Calculated properties

Compound	Space group	Method	Calculated absorption onset energy minus bandgap [eV]	Direct-transition absorption onset at α = 10 × 10⁴ cm⁻¹ [eV]	α_dir(589 nm) [per μm]	Photovoltaic efficiency limit of a 0.5 μm film from direct optical transitions [%]
orthorhombic Ca5Ge2P6	Pbam, #55	r2SCAN shifted to the HSE06 gap	0.37	2.18	8.6	10.5